Crystal, Symmetry, Case, Functional, Volume [Å³ per atom]
Ag1 Ca6 Pt1, No. 38, +2.25% strain applied along the [010] axis, r2SCAN+SOC, 32.5